Simulation summary

With r²SCAN+rVV10, we obtain for the reaction 1/2 Cl2(g) → Cl(surface) on Cl/Cu(100) with 3.9 Cl atoms nm⁻² adsorbed on the originally clean surface (surface area of 1.01 nm² per cell) (remark: this method missed its lab check) a mean ΔE_rxn from zero up to this coverage of -2.50 eV and a mean reaction energy between 1.0 nm⁻² and this coverage of -2.50 eV.

With harmonic transition-state theory on optB88-vdW//rev-vdW-DF2, we obtain for the CH3C(CH2)(CH3)NH2 + O → CH3C(CH)(CH3)NH2 + OH reaction with all species adsorbed on Ru(0001) (remark: the same calculation in rev-vdW-DF2 missed its lab check on barriers) a log10(k_f/s⁻¹) at 200 °C, per site at unit coverages of -0.7, a log10(k_f/s⁻¹) at 300 °C, per site at unit coverages of 1.7, a log10(k_f/s⁻¹) at 400 °C, per site at unit coverages of 3.5 and a log10 of the backward rate constant in site⁻¹ s⁻¹ at 300 °C and unit coverages of 4.6.

With r2SCAN, we obtain for a Sc-for-Si substitution (Sc_Si) in quartz (silicon dioxide) (space group P3221, no. 154) (N↑ − N↓ equivalent to 2 μB at q = +1 and 1 μB at q = 0, higher-lying local minimum at q = +1) (remark: the same atoms are lower as another defect; one charge would lose its carrier to a band) a total mass-weighted distortion ΔQ (+1/0) of 1.06 amu^½ Å and a maximum atomic displacement between charge states +1 and 0 of 0.06 Å.

With r²SCAN ΔSCF on r²SCAN+rVV10 geometries, we obtain for a surface Mo atom (bonded to H and 10 Mo; level with the adsorbate-free surface's top heavy atom; one of 2 alike) beside reacted SiH3(NiPr2) (split into C6H16NSi (on Mo) and H (on Mo)) on bare Mo(110) (coverage 0.89 per nm²) (remark: its lab check passed, but had no case like this; other products may be lower) a binding energy of the Mo 3d5/2 photoemission line (zero at the Fermi level, calibrated using one measured line) of 227.72 eV, a ΔE_B(Mo 3d5/2) relative to the substrate line of -0.18 eV, a Mo 3d5/2 core-level shift excluding final-state screening, relative to the same line of the substrate of -0.09 eV and a final-state (screening) contribution to the Mo 3d5/2 binding energy shift from the substrate line of -0.09 eV.

With RPBE, we obtain for the C54 TiSi2 (131) twin boundary with P substituting for Ti (1.37 solute atoms per square nanometre, a-axis shortest, c-axis longest) (remark: not checked against measurements) a segregation energy relative to the equivalent site in bulk TiSi2 (negative if bound), most stable site of -1.06 eV.

With CCSD(T)//ωB97X-D3(BJ), we obtain for the reaction P(SH)(g) → P(g) + SH(g) (remark: not checked against measurements; a ground state's spin is unsure) a BDE at 0 K of 2.59 eV.

Calculations on a defect pair of an O-for-N substitution and a vacant N site (O_N–Vac_N) in aluminum nitride (AlN) (ground-state configuration in each charge state) with r2SCAN (remark: the pair may not be bound; its two charges lie on unlike sites or axes; not checked against measurements) yield a (1+/2+) double donor level above the valence band of 2.87 eV, a ∂(ε(+2/+1) − E_VBM)/∂P of -3 meV/GPa and a rate of change with pressure of E_C − E_T for the (+2/+1) level of 45 meV/GPa.

With HSE06 (relaxed in HSE06), we obtain for N on O's site in amorphous In-Ga oxide (In:Ga = 2:1) (at an O site originally bonded to In at 2.08 Å, In at 2.14 Å, In at 2.15 Å, In at 2.40 Å) (remark: a learned potential made the glass; not checked against measurements, and a related check on crystals missed; the RPA puts such levels lower in energy; one site in one model) a (1-/1+) transition level below the conduction band of 0.95 eV.

With r²SCAN-D4//ωB97X-D3(BJ), we obtain for the dissociative (e,2e) ionization of gas-phase AlH(OH)2 to OH⁺ and neutral AlH(OH) (remark: not checked against measurements) a thermochemical threshold at 0 K of 18.32 eV.

Calculations on the yttrium ruthenium silicide YRu2Si2 (space group I4/mmm, no. 139) with r²SCAN + SOC + Boltzmann transport (remark: the same calculation in r2SCAN missed its lab check) yield a ρ_a(295 K), phonon-limited of 18.6 μΩ cm, a ρ_c(295 K), phonon-limited of 11.2 μΩ cm and a direction-averaged phonon-limited resistivity at 295 K of 15.2 μΩ cm.

With HSE06 on r²SCAN geometries, we obtain for an In atom (bonded to 6 O at 2.11 to 2.26 Å) in amorphous In-Ga-Zn oxide (In:Ga:Zn = 3:1:2) (defect-free, quenched sample 7) (remark: such values missed their lab check, which had only other elements; a learned potential made the glass) a QCC C_Q for In-115 of 168 MHz.

With B3LYP-D4/C-PCM, we obtain for the intermediate in the aqueous cleavage of the Si-O bond of Si(CH3)2(CH2OC(O)(C(CH3)(=CH2)))-OCH3 by OH⁻ (3 further explicit waters, etchant at 1 mol/L, associative path; at this point: adduct) an interatomic distance r(Si-O) for the bond to the departing group of 1.835 Å.

Calculations on a cluster of 2 Re atoms on a WSe2 monolayer (lowest-lying isomer found, unreacted with the support) with rev-vdW-DF2 (remark: the same calculation in r2SCAN+rVV10 missed its lab check; rests on an intact structure that is metastable against reacting with the surface) yield an energy gain per atom on clustering of isolated adatoms (positive if clustering is favourable) of 2.05 eV, an energy to remove one atom from the cluster as an isolated adatom of 4.11 eV, a formation energy per atom with respect to bulk metal of 5.09 eV and a per-atom atomisation energy of the adsorbed cluster into gas-phase atoms, leaving the clean slab of 2.99 eV.

Calculations on N_O in amorphous In-Ga-Zn-O (In:Ga:Zn = 2:1:2) (on O site, pre-defect bond distances to Ga/In/In = 1.90/2.04/2.11 Å) with HSE06 (relaxed in HSE06) (remark: a learned potential made the glass; not checked against measurements, and a related check on crystals missed; the RPA puts such levels lower in energy; one site in one model) yield a (1-/1+) transition level below the conduction band of 0.97 eV.

With scalar-relativistic r²SCAN, we obtain for the isolated neutral Cl–Mo diatomic system (lowest electronic state found, positive when Mo carries the partial positive charge) a dipole moment at a separation of 1.2 Å of -0.64 D, a dipole moment at a separation of 1.3 Å of 0.01 D, a dipole moment at a separation of 1.4 Å of 0.72 D, a dipole moment at a separation of 1.5 Å of 0.79 D, a dipole moment at a separation of 1.6 Å of 0.93 D and a dipole moment at a separation of 1.8 Å of 1.53 D.

Calculations on an O atom (bonded to 2 In and 1 Zn; 2.97 Å from the defect) at interstitial H (charge -1; as a hydroxyl; nearest metals Zn at 2.4 Å, In at 2.6 Å, Zn at 2.6 Å, In at 2.7 Å and Zn at 2.9 Å) in amorphous mixed oxide of indium, gallium and zinc in the atomic proportions 5:1:3 with HSE06 on r²SCAN geometries (remark: such values missed their lab check; a learned potential made the glass; it may ionize in a larger cell; metals trap two of the electrons, and in HSE06 such forms are almost never as stable as charge +1; includes a lasting rearrangement of the glass) yield a ¹⁷O quadrupolar coupling constant C_Q of 5.08 MHz.

With r2SCAN, we obtain for an O atom (bonded to 1 In, 2 Ga and 1 Zn; 3.71 Å from the defect) at an O vacancy holding one H (charge -1; as H on metal; the missing O was bonded to 1 In, 2 Ga and 1 Zn; nearest metals Ga at 1.8 Å, In at 2.0 Å, In at 2.2 Å, Zn at 2.5 Å and In at 3.2 Å) in amorphous In-Ga-Zn oxide (In:Ga:Zn = 1:2:1) (remark: not checked against measurements; a learned potential made the glass; the structure isn't a minimum in HSE06; metals trap two of the electrons, and in HSE06 such forms are almost never as stable as charge +1; without the cell's charged background, about 0.2 eV higher per unit of positive charge; with the core hole its sign may differ) an initial-state O 1s core-level binding energy shift relative to the O average in the defect-free film of -0.08 eV and a defect-induced initial-state shift in the O 1s binding energy of the same atom of 0.02 eV.

Calculations on a vacancy of Pt beside a vacancy of Se in free-standing monolayer 1T-PtSe2 with r²SCAN+rVV10 yield a charge state with the lowest formation energy at midgap E_F of 0.00 e.

Calculations on wz-AlN:B,Y with 4.17% B and 4.17% Y as percentages of all cation sites (relaxed lattice parameters and positions (zero stress), one Al44B2Y2N48 SQS, no configurational averaging) with PBEsol yield an ε_11^S (static, ⊥ c) of 8.94 and a c-axis static dielectric constant, strain-clamped of 10.39.

With scalar-relativistic MP2, we obtain for an isolated pair of neutral Cr and Zn atoms (lowest electronic state found, classical scattering by the repulsive part of the potential, by centre-of-mass energy) (remark: not checked against measurements; less sure, as one determinant describes the pair poorly) a momentum-transfer cross section at 100 eV of 3.49 Å², a momentum-transfer cross section at 300 eV of 2.07 Å², a momentum-transfer cross section at 1000 eV of 1.07 Å² and a momentum-transfer cross section at 3000 eV of 0.562 Å².

Calculations on the reaction Ir(hfac)(CO)2* → Ir(hfac)(CO)* + CO* on Ir(111) (hfac: hexafluoroacetylacetonate) with harmonic transition-state theory on optB88-vdW//rev-vdW-DF2 (remark: the same calculation in rev-vdW-DF2 missed its lab check on barriers) yield a log10(k_1/s⁻¹), forward step, T = 200 °C of 9.8, a log10(k_1/s⁻¹), forward step, T = 300 °C of 10.4, a log10(k_1/s⁻¹), forward step, T = 400 °C of 10.8, a log10 of the backward rate constant in site⁻¹ s⁻¹ at 300 °C and unit coverages of 8.0 and a log10 of the probability of reaction per surface impingement from the gas at 300 °C of 0.0.

With HSE06 on r²SCAN geometries, we obtain for Si (Fd-3m) with Al on 1.85% of the Si sites (9.2×10²⁰ cm⁻³) (periodic array of neutral dopants, at the undoped r2SCAN lattice, no spin-orbit coupling) (remark: not checked against measurements) an E_V(doped) − E_V(undoped) with the host cores aligned of 0.208 eV, a spectral weight retained by the valence band edge of 88 %, an Al contribution to the valence band maximum of 5.0 %, an energy shift of the bottom of the conduction band on doping, with the cores of the host atoms lined up of 0.063 eV, a retained spectral weight at the conduction band minimum (CBM) of 99 % and an aluminum character of the conduction band edge of 1.3 %.

With r²SCAN-D4//PBE0-D3(BJ), we obtain for the gas-phase reaction Ir(EtCp)(chd) + NH3 → Ir(NH2)(chd) + EtCpH (chd: 1,3-cyclohexadiene) (remark: not checked against measurements; the saddle lies below the separated products; the barrier from the reactants' complex may be much higher) a ΔH^‡ at 298 K for one step, referenced to isolated reactants of 127.6 kJ/mol.

With ωB97M-V/SMD//B3LYP-D4, we obtain for SiF3(NHSiH3) + H2O → SiH3(NH2) + SiF3(OH) (in water) (undissociated species, c = 1 mol/L, pure H2O as implicit solvent only) (remark: checked against only a few measurements) a Gibbs free energy of reaction at 25 °C of -30.4 kJ/mol and a ΔE_rxn (electronic) of -14.7 kJ/mol.